First-principles data

Q: What does r2SCAN+rVV10 give for UNCl<sub>3</sub> [Cmcm]?
A: The volume is 24 Å³/atom.

Q: What does r2SCAN+U give for TiCr<sub>2</sub>BeO<sub>6</sub> [R3]?
A: The volume is 10 Å³/atom.

Q: What does r2SCAN+D4 give for Te<sub>2</sub>O<sub>3</sub>F<sub>2</sub> [P-1]?
A: The volume is 14 Å³/atom.

Task: estimate the HSE06+D3 result for Au<sub>4</sub>AgI<sub>5</sub> [I-42m].
Answer: volume 31 Å³/atom